formula & symmetry & theory & ΔE vs. competing phases [meV per atom] \\
\hline
SrZnSbH & P63mc & hybrid DFT (HSE06) & 19 \\
tetragonal SnFeBa$_{2}$O$_{6}$ & I4mm, No. 107 & DFT (r2SCAN) & 57 \\